Sr2MgGeN [P21/m] was studied in vdW-DF2, where its calculated bandgap equals 0.0 eV.